Simulation summary

r2SCAN with semicore states predicts that an O atom (bonded to 3 In and 1 Ga at 1.96 to 2.25 Å) in amorphous In-Ga oxide (In:Ga = 1:1) (defect-free, quenched sample 7) (remark: such values missed their lab check; a learned potential made the glass) has a quadrupole coupling C_Q of ¹⁷O of -1.78 MHz.

HISS predicts that a Ge dangling bond (backed by two Si and one Ge) near the interface of SiO2 on relaxed Si0.75Ge0.25(001) (0.9 Å into the Si0.75Ge0.25 from interface 1, total charge 0, reaction: Ge• + HF → Ge-F + H) (remark: one path at one site in one model; the released atom ends up bonded, not free; the products have a lower arrangement; not checked against measurements) has an energy of the final state relative to the neutral dangling bond alone and HF in the gas of 0.51 eV.

rev-vdW-DF2 predicts that the reaction Ni(iPr-dad)2* → Ni(CH3CH(CH3)NCHCHNC(CH3)CH3)(iPr-dad)* + H* on Al/Ni-terminated NiAl(110) precovered with 7.3 CH3 per nm² (1.64 nm² cell, iPr-dad: 1,4-diisopropyl-1,4-diazabutadiene) (remark: this method missed its lab check on clean surfaces' barriers; the barrier may be too high, as the path starts above the reactants' lowest state) has an activation barrier from the adsorbed reactant of 1.25 eV, an energy of the transition state relative to the gas-phase reactant of 0.50 eV and an energy of the transition state less that on the clean surface, both relative to the gas of 1.04 eV.

HSE06 ΔSCF gives an O atom (bonded to 1 Si at 1.69 Å and 2 Hf at 2.08 to 2.31 Å; 2.5 Å from the defect's centre; 0.2 Å into the amorphous SiO2 from the SiO2/HfO2 interface nearest the channel's upper face) at an O vacancy (charge 0; 2.1 Å into the amorphous SiO2 from the SiO2/HfO2 interface nearest the channel's upper face) in a stack of HfO2-on-SiO2 dielectric stack on the (001) surface of silicon (remark: atoms' shifts narrowly missed their lab check; one small model of the interface) a core-level O 1s binding-energy shift (relative to the mean line inside the amorphous SiO2 on the channel's upper face without the defect) of -0.47 eV.

r²SCAN gives a Ga vacancy near the Al2O3/GaN(0001) interface (in the GaN, 0.8 Å away from interface 1 with Al2O3, gallium face (0001)) (remark: one site in one model; includes a wider rearrangement of the stack; the same calculation in HSE06 missed its lab check) a transition level above valence band of GaN (-2/-3) of 1.67 eV.

r2SCAN+rVV10 predicts that a shorted capacitor of wurtzite Al0.67Sc0.33N (0001) between Ti-ended TiN(111) electrodes (8 cation planes thick, ordered alloy with zigzag chains of the rarer cation, rock-salt TiN strained to fit the film, abrupt single-domain model, polarized from bottom to top, with one N moved from the film's outermost layer into the electrode at the top interface, one per 55 Å², neutral cell) (remark: not checked against measurements; the electrode is strained by up to 5.6%) has a distance from the emptied site to the nearest Sc (after relaxation) of 2.28 Å, a distance from the emptied site to the nearest Al (after relaxation) of 1.95 Å, a distance from the moved N to the nearest Ti (after relaxation) of 1.90 Å and a distance from the moved N to the nearest N (after relaxation) of 1.30 Å.

HSE06 ΔSCF on r2SCAN+rVV10 geometries gives a surface O atom (bonded to 3 Hf, and to Ti of the adsorbate; 1.5 Å below the adsorbate-free surface's top heavy atom) beside the adsorbed product of the step O-H* + Ti(OiPr)4 → O-Ti(OiPr)3* + iPrOH on hydroxyl-terminated monoclinic HfO2 (-111) (terminal OH: 2.3 nm⁻², bridging OH: 2.3 nm⁻², H2O: 2.3 nm⁻²) (adsorption density 0.76 nm⁻²) (remark: its lab check passed, but had no case like this; the product may have lower forms) a core-level O 1s binding energy (from the vacuum level of the adsorbate-free surface, calibrated to one measured line) of 534.77 eV and a core-level O 1s binding-energy shift (relative to the substrate's own line) of 0.04 eV.

harmonic transition-state theory on rev-vdW-DF2 predicts that the reaction Cu(dmap)2* → Cu(dmap)* + dmap* on Al-terminated θ-CuAl2(001) precovered with 21.9 Cu per nm² (1.83 nm² cell, dmap: 1-dimethylamino-2-propoxide) (remark: this method missed its lab check on clean surfaces' barriers; the layer has a lower arrangement that the search missed; the saddle has no imaginary mode on a rigid slab; the layer rearranges into a lower form than its reference; the layer is metastable; may be too fast, as any rise to the separated fragments isn't counted) has a log10 of the reaction probability per collision from the gas (300 °C) of 0.0.

r²SCAN predicts that the Va(N)-C(N) associate in disilicon dinitride oxide (Cmc2_1, #36) (charge +2, atom: Si with 1 O at 1.60 Å, 1 N at 1.68 Å and 1 C at 1.70 Å, 1.7 Å from the defect) has a Bader charge of Si (ground state) of 2.82 e and a change in the Bader charge of Si (from the perfect crystal) of -0.31 e.

ωB97M-V/SMD//B3LYP-D4 predicts that the first transition state in the aqueous cleavage of the Ge-N bond of GeF3-NHGe(OH)3 (a cluster model of the oxidised surface of a nitride of Ge) by HF2⁻ (3 further explicit waters, etchant at 1 mol/L, associative path; at this point: Ge-O forms) has a Ge-N Wiberg bond order (bond to the leaving group) of 0.93, an intrinsic atomic orbital charge on the central Ge of 1.92 e, an intrinsic atomic orbital charge on the leaving N of -1.10 e and a Ge-O Wiberg bond order (forming bond) of 0.03.

PBEsol on HSE06 geometries gives the Va(O)-Ca(Y) associate in cubic yttrium(III) oxide (charge 0, spin 1/2, on the Y site with 6 O at a mean 2.28 Å, about C1 symmetry, nucleus: O with 4 Y at 2.23 to 2.30 Å, 2.23 Å from the atom with the most spin) an isotropic ¹⁷O hyperfine coupling a of -8.86 MHz, an axial ¹⁷O hyperfine coupling b (A∥ = a + 2b) of -1.66 MHz, a quadrupole coupling eQVzz/h of ¹⁷O of -0.77 MHz and a net spin on the atom (in its Voronoi cell) of 0.012 electrons.

HSE gives Ag(Ti) in cubic strontium titanium oxide (remark: a further charge may be stable) a highest stable charge of 1 e and a lowest stable charge of -3 e.

PBE0-D3(BJ) on r2SCAN+rVV10 geometries predicts that the reaction Si-H + H2S → Si-SH + H2 of one molecule with one Si-H bond in amorphous SiC:H dielectric whose H atomic fraction is 42% (represented by Si40C44H60) (at one 1.49 Å Si–H bond selected for a low transition-state energy, attacked Si coordinated by 1 H and 3 C, leaving H by 1 Si) (remark: the glass is a bond-switching model) has a calculated gap of the cell at Γ (before the molecule comes) of 4.32 eV, a calculated gap of the cell at Γ (with the molecule beside it, before it reacts) of 4.34 eV, a calculated gap of the cell at Γ (at the transition state) of 4.28 eV and a calculated gap of the cell at Γ (in the product) of 4.35 eV.

PBEsol (partly with r2SCAN force constants) + T-matrix and Boltzmann transport gives Ni(Ga) in wurtzite gallium(III) nitride (P6_3mc, #186) (1 × 10^20 defects per cm^3, each with charge -1 and 2 unpaired electrons, no scattering by free carriers, mean over crystal directions) (remark: the same calculation in r2SCAN missed its lab check on dopants that give free carriers; the defect's scattering is probably a little low; leaves out scattering by the defect's spin or reorientation; from a small supercell, whose images affect the defect strongly; sensitive to a small gap between the defect's levels) a lattice thermal conductivity at 300 K (free paths limited by boundaries to 20 nm) of 16.6 W/(m K), a lattice thermal conductivity at 300 K (free paths limited by boundaries to 100 nm) of 37.0 W/(m K) and a lattice thermal conductivity at 300 K (free paths limited by boundaries to 1000 nm) of 66.3 W/(m K).

RPBE + transition-state theory with a kT/h prefactor gives a regular Al-O bond near the interface of Al2SiO5 on GaN(0001) (1.1 Å into the amorphous Al2SiO5 from interface 2, the N face, (000-1), of GaN against Al2SiO5, total charge 0, reaction: Al-O + H2 → Al-H + H-O) (remark: one path at one site in one model; the bonds that change differ from those named; the products have a lower arrangement; not checked against measurements) a log10 of the zero-point-corrected reverse rate per second (at 125 °C) of 4.2 and a log10 of the zero-point-corrected reverse rate per second (at 400 °C) of 8.0.

r2SCAN+rVV10 gives CuInP2Se6 (monolayer, CuInP2S6-type) (at +1% biaxial strain, in a form with the mobile ion in the middle plane, moved towards the other metal, on the polar form's lattice) (remark: not checked against measurements) an energy relative to the polar form of 106.47 meV per 10-atom cell.

PBE0-D3(BJ)//ωB97X-D3(BJ) predicts that the gas-phase oxidative addition of CH3OH to IrCl(CO)2 to form IrH(CH3O)Cl(CO)2 (remark: the same calculation in ωB97M-V missed its lab check on transition metals' reaction enthalpies) has a reaction enthalpy at 298 K of -31.6 kJ/mol.

DD-PBE0 on HSE06 geometries gives the Zn(Ga)-Zn(Ga) associate in zinc-blende gallium(III) phosphide (F-43m, #216) (charge -1, spin 1/2, about C2v symmetry, nucleus: Ga with 4 P at 2.36 to 2.38 Å, 5.91 Å from the atom with the most spin, mean of 2 alike) (remark: probably depends on the cell's size) a net spin on the atom (in its Voronoi cell) of 0.009 electrons.

PBEsol on r2SCAN geometries predicts that Mo migration by the vacancy mechanism in AuAl2 (Fm-3m) (on Al's site, paired with a vacancy of Al) has a magnetic moment of Mo (at the transition state) of 1.48 μB.

a mean-field microkinetic model on optB88-vdW//rev-vdW-DF2 (worse than guessing on published processes) gives Ni2Al3 thermal ALD (Ni(acac)2/purge/Al(C2H5)3/purge) on the Al-terminated (10-11) surface of Ni2Al3 (doses: 10 Pa for 2 s then 100 Pa for 10 s, with 5 s purges, acac: acetylacetonate) (remark: this model missed its lab check; the precursor already loosens a ligand as it lands; the model has no sink for the precursor's carbon, so any that stays limits growth; no growth of Ni2Al3, with solid Al2O3 favoured; that may be false, as this functional puts deposition too far uphill) a net Al growth per cycle (100 °C) of 0.00 atoms/nm² and a net Ni growth per cycle (100 °C) of 0.00 atoms/nm².

rev-vdW-DF2 predicts that a single F adatom on clean ZrN(100) (remark: the same calculation in r2SCAN+rVV10 missed its lab check on barriers; the program warned about an electronic state) has a hopping diffusion barrier in the easiest direction of 0.556 eV.

r2SCAN-D4/SMD//B3LYP-D4 predicts that SiGe etching by aqueous OH⁻ plus N(CH3)4⁺ (cluster GeH(OH)2-SiH3, Ge-Si bond broken) (3 more waters included explicitly, 1 mol dm⁻³ etchant with its components already associated, proceeds associatively) (remark: this method missed its lab check; ωB97M-V's barriers for Ge and SiGe are far above those from measured etch rates) has a Gibbs energy barrier at 25 °C (largest rise from the reactants or any minimum reached first) of 78.2 kJ/mol and a log10 of the Eyring rate per bond in s⁻¹ (25 °C, 1 mol/L of preassociated etchant) of -0.9.

binary-encounter-Bethe (BEB) theory on G0W0 levels//ωB97X-D3(BJ) predicts that gaseous SO2Br (name: bromodioxosulfur) (remark: not checked against measurements) has a total electron-impact ionization cross section at 100 eV of 9.39 Å², a total electron-impact ionization cross section at 200 eV of 7.65 Å², a total electron-impact ionization cross section at 500 eV of 4.58 Å² and a total electron-impact ionization cross section at 1000 eV of 2.80 Å².

rev-vdW-DF2 predicts that the SiC(CH3)(NCH3)2 adsorbate on Ni(111) (remark: some starts fell apart, so it may be short-lived) has a net Bader charge on the adsorbate of -0.18 e, a work function change on adsorption (one adsorbate per 0.85 nm²) of -1.43 eV and a highest harmonic wavenumber of the adsorbate of 3010 cm-1.

rev-vdW-DF2 predicts that the reaction CH3CH2I* → CH3CHI* + H* on Ru(0001) precovered with 1.3 DMBD per nm² (1.59 nm² cell, dmbd: 2,3-dimethylbutadiene) (remark: this method missed its lab check on clean surfaces' barriers; any barrier to entering the layer is left out; only an estimate, as no saddle converged; further bonds break past the saddle; the top lies below the separated reactants or products) has an energy of the transition state relative to the gas-phase reactant of -0.63 eV.

RPBE//rev-vdW-DF2 gives the reaction CHCHCHCHCCH* + O* → CHCCHCHCCH* + OH* on W(110) an activation barrier from the separately adsorbed reactants of 1.74 eV.

HSE gives the Ga(i)-Mg(Ga) associate in beta-gallia (C2/m, #12) (charge +1, spin 1/2, on the Ga site with 6 O at a mean 2.00 Å, about C1 symmetry, nucleus: Mg with 6 O at 2.01 to 2.17 Å, part of the defect, 3.22 Å from the atom with the most spin) (remark: this charge is never the stable one; the isotropic part lacks core polarization) an isotropic ²⁵Mg hyperfine coupling a of 0.07 MHz and an axial ²⁵Mg hyperfine coupling b (A∥ = a + 2b) of -0.10 MHz.

r²SCAN predicts that an O atom (bonded to 1 In and 2 Ga; 2.78 Å from the defect) at interstitial H (charge +1; as a hydroxyl; nearest metals Zn at 2.4 Å, Zn at 2.5 Å, Zn at 2.7 Å, Zn at 2.8 Å and Ga at 3.1 Å) in amorphous oxide with a metal composition of In:Ga:Zn = 3:1:2 (remark: not checked against measurements; a learned potential made the glass; without the cell's charged background, about 0.2 eV higher per unit of positive charge; with the core hole its sign may differ) has an initial-state O 1s binding-energy shift (relative to its element's mean in the defect-free film) of 0.23 eV and an initial-state O 1s binding-energy shift (relative to the same atom without the defect) of 0.12 eV.

RPBE//rev-vdW-DF2 predicts that the reaction SiH3Cl* → SiH3* + Cl* on Si-terminated NbSi2(10-12) precovered with 3.9 N(CH3)2 per nm² (1.53 nm² cell) (remark: an adsorbed state may be short-lived; the layer rearranges into a higher form than its reference, and a lower one may exist; only an estimate, as no saddle converged; the reactant is unbound in this method, so this means little) has an activation barrier from the adsorbed reactant of 1.03 eV.

DD-PBE0 on r2SCAN geometries gives an Li atom dissolved interstitially in amorphous GeS2 (EF at midgap) (remark: not checked against measurements; a learned potential made the glass; the cell was lower at charge 0, which isn't counted; the guest binds to a flaw of the glass in some cells) a most stable charge state of 1 e.

HSE06 (relaxed in HSE06) gives interstitial Cl in amorphous In-Ga-Zn oxide (In:Ga:Zn = 5:1:6) (at a site where it rests at charge -1 as a chloride ion, with Cl bonded to Zn at 2.42 Å, Ga at 2.63 Å, Zn at 2.79 Å, In at 2.84 Å, Fermi level at the conduction band minimum, against ½Cl2) (remark: a learned potential made the glass; not checked against measurements; one site in one model) a formation energy (charge -1) of -0.89 eV.

r2SCAN+rVV10 predicts that one Li atom adsorbed on 4% biaxially tensile-strained free-standing monolayer h-BN with a single B vacancy (remark: not checked against measurements; leaving the opening costs more) has a barrier to pass through the sheet from where it lands of 0.92 eV.